Simulation summary

Calculations on the gas-phase ligand exchange Nb((CH3)3CN)(N(CH3)2)3 + Si2H6 → NbH((CH3)3CN)(N(CH3)2)2 + CH3N(CH3)SiH2SiH3 with ωB97X-D3(BJ) yield a length of the newly formed Nb–H bond in the first product of 1.81 Å, a Mayer bond order (MBO) of the newly formed Nb–H bond in the first product of 0.94, a Hirshfeld partial charge on the Nb atom of the first product of 0.69 e, a distance between the newly bonded Si and N atoms in the second product of 1.72 Å, a Mayer bond order of the second product's new silicon–nitrogen bond of 1.12 and a Si Hirshfeld charge (reaction site, product 2) of 0.26 e.
Calculations on the transition state of the gas-phase insertion NbH3Cp2 + SiCl2 → NbH2(SiHCl2)Cp2 (singlet path) with ωB97X-D3(BJ) yield a length of the breaking Nb–H bond of 1.85 Å, a Mayer bond order for the Nb-H bond being cleaved of 0.44, a r_Nb–Si (forming bond) of 2.77 Å, a forming-bond Nb-Si Mayer BO of 0.70, a r_Si–H (forming bond) of 1.62 Å and a forming-bond Si-H Mayer BO of 0.49.